At the r2SCAN meta-GGA level, Sr2SnC3 (space group C2/m) (remark: the magnetic order is undecided) shows a largest atom-resolved magnetic moment of 0.06 Bohr magnetons, a spontaneous magnetization of 0.02 T and a spin polarization ratio at the Fermi energy (absolute value) of 3 %.
According to r2SCAN+U, CaCu3HfTc3O12 (space group P21/m) has a formation energy of -1.98 eV atom⁻¹.
According to r2SCAN+U, AlMoO3 (space group R-3) has a mean atomic volume of 10.2 Å^3/atom.
At the rev-vdW-DF2 level, Bi4PoTe4Se (space group P2/m, #10) shows a formation energy of -0.22 eV atom⁻¹.
According to r2SCAN meta-GGA, SrK3F5 (space group P21/c, #14) has a magnetic moment per atom of 0.00 μB/atom.
At the r2SCAN meta-GGA level, ThSi (space group Cmcm, #63) shows a bulk modulus B_0 of 100 GPa.
According to r2SCAN meta-GGA, NbMoO2 (space group P21/c) has a density ρ of 7.24 g/cc, a ΔE vs. competing phases of 149 meV atom⁻¹, a cohesive energy of the solid of 6.38 eV atom⁻¹ and a total DOS at the Fermi energy of 0.24 per eV per atom.
According to a learned potential, on a structure that the potential relaxed and DFT didn't, NbLa3S5 (space group P63/mcm, #193) has an equilibrium volume V_0 from ML force field relaxation only (no DFT relaxation) of 21.52 Å^3/atom, a formation energy from a machine-learning potential on its own relaxed structure without DFT relaxation of -2.100 eV atom⁻¹ and a ML-potential decomposition energy (negative if stable, structure relaxed by the potential and not by DFT) of 136 meV atom⁻¹.
According to r2SCAN+rVV10, Sc2Si2N4Se (space group P4/n, #85) has a formation energy of -1.54 eV atom⁻¹.
According to HSE06+D3, Cu2GeO4 (space group I41/a) has a calculated minimum direct band gap of 3.61 eV, a density ρ of 5.48 g/cc and a ΔE vs. competing phases of 128 meV atom⁻¹.
According to r2SCAN meta-GGA, CrAlZn3N4 (space group P21/c, #14) has a magnetic moment per atom of 0.00 μB/atom.
At the r2SCANh level, VCa4O5 (space group R-3m, #166) shows a calculated minimum direct band gap of 2.64 eV and a density ρ of 3.78 g/cc.
At the r2SCAN meta-GGA level, zinc-blende SnSi shows a formation energy of 0.15 eV atom⁻¹.
According to r2SCAN meta-GGA, Ag5Nb3 (space group C2/m, #12) has a calculated E_g of 0.00 eV.
According to r2SCAN meta-GGA, Ta3N2 (space group R-3c) has a magnetic moment per atom of 0.00 μB/atom.
At the r2SCAN meta-GGA level, Ga5NiSr2Si (space group Pmmn, #59) shows a formation energy of -0.50 eV atom⁻¹.